Computed values

formula  space group  case  method  remark  result
Ga2Co  Fddd, No. 70  (0 1 0) facet, 8.7 Å slab  AM05  -  density of states N(E) averaged over approximately E_F ± 0.2 eV 0.758 states/eV per atom
copper aluminate  I41/amd, No. 141  Sn incorporated on the Cu sublattice, 1/4 substitution  GGA-PBEsol  -  density of states N(E) averaged over approximately E_F ± 0.4 eV 0.399 states/eV per atom; electron spin polarization in an energy window around E_F -46.11 %; net μ_spin per cell 1.003 μB; largest on-site spin moment 0.297 μB
CsLaIn2Br6  R3  neutral Cs interstitial, 30-atom cell  r²SCAN  -  net μ_spin per cell 1 μB; largest on-site spin moment 0.291 μB
Ti4Cu2O  Fd-3m  -  LDA  -  density of states N(E) averaged over approximately E_F ± 0.4 eV 0.974 states/eV per atom; largest on-site spin moment 0.000 μB
InCu2TlCl6  R-3, No. 148  Ge incorporated on the In sublattice, 1/4 substitution  GGA-PBEsol  -  substitution energy 1.34 eV
Sr2Ca3Bi2O2  P-4m2  -  LDA  doubtful: it includes the strain energy of another functional's geometry  energy of mixing ΔE_mix (reference states: Sr5Bi2O2 and Ca5Bi2O2, both in space group P4/mmm) 12.75 meV atom⁻¹
Zn6Ni5Co  Cmmm, No. 65  -  PET-OMat-S (machine-learned potential)  without LO-TO splitting  top zone-centre optical mode 261 1/cm
In2Au  P31m, No. 157  Ag incorporated on the Au sublattice (site 1 of 2), 1/9 substitution  HSE06  doubtful: it includes the strain energy of another functional's geometry  substitution energy 0.61 eV
AlZn2La3  P4/mmm, No. 123  (1 1 0) facet, 5.2 Å slab  optB88-vdW  doubtful: it includes the strain energy of another functional's geometry  surface energy σ 0.93 J m⁻²
AgRuScY  P4mm, No. 99  (1 1 0) facet, 7.0 Å slab  GGA-PBEsol  -  electron work function 3.71 eV
SnInCu6  P-6m2, No. 187  (11-20) facet, 5.4 Å slab  MACE-MPA-0 (machine-learned potential)  -  surface energy σ 0.84 J m⁻²
Sn2Mo  I4/mcm, No. 140  neutral Mo antisite on the Sn site, calculated in a cell of 24 atoms  HSE06  -  density of states N(E) averaged over approximately E_F ± 0.4 eV 0.387 states/eV per atom
B1 uranium antimonide  -  (0 0 1) facet, 18.3 Å slab  r²SCAN  doubtful: the cell isn't fully relaxed  total magnetic moment per atom 1.46 Bohr magnetons per atom
Pb8Se5STe2  F222, No. 22  -  r²SCAN  doubtful  m_e* 0.16 mₑ
Ga4GeSb2Te  I-42m, No. 121  Al incorporated on the Ga sublattice, 1/16 substitution  GGA-PBEsol  -  substitution energy 0.02 eV
Bi2ScS4Cl  C2/m, No. 12  (0 1 0) facet, 9.8 Å slab  vdW-DF-cx  doubtful: it includes the strain energy of another functional's geometry  surface energy σ 0.87 J m⁻²
ordered LiBr0.5I0.5  Cm, No. 8  (0 1 0) facet, 4.3 Å slab  HSE06  -  conduction band minimum below the vacuum level 1.79 eV
BiAu6In3Sb2  Cm, No. 8  -  r²SCAN  -  density of states N(E) averaged over approximately E_F ± 0.4 eV 0.343 states/eV per atom; energy of mixing ΔE_mix (reference states: InAu2Sb and InAu2Bi, both in space group R3m) 2.103 meV atom⁻¹
MgBaO2  P4/nmm, No. 129  H incorporated on the O sublattice (6-fold site), 1/16 substitution  PBEsol+D3(BJ)  -  calculated largest energy gap near the Fermi level 2.568 eV; calculated HOMO-LUMO energy gap ΔE_HL 0.000 eV
La8SbP3Te4  R-3m, No. 166  neutral P-site vacancy, calculated in a cell of 32 atoms  r²SCAN  -  average outward relaxation of the first-neighbor shell around the defect 0.096 Å; max. displacement of host atoms 0.115 Å
Nb2TaGe2  P4/mbm, No. 127  (1 0 0) facet, 10.2 Å slab  r²SCAN  -  calculated energy gap 0.00 eV
Ni2Pt3CoFe2  Pmmm, No. 47  neutral Co antisite on the Pt site (next to 4 Fe, 4 Ni and 4 Pt), calculated in a cell of 32 atoms  r²SCAN  -  average outward relaxation of the first-neighbor shell around the defect -0.041 Å; max. displacement of host atoms 0.051 Å
BaPt4In6  P-6m2  Ga substituting for In (12-fold site), 1 in 18  r2SCAN+SOC  doubtful: it includes the strain energy of another functional's geometry  substitution energy 0.11 eV
TaTi2ZrGe2  P4mm, No. 99  neutral Ti-site vacancy, 24-site supercell, all Δμ = 0 relative to the elemental phases  HSE06  doubtful: it includes the strain energy of another functional's geometry  formation energy E_f 1.79 eV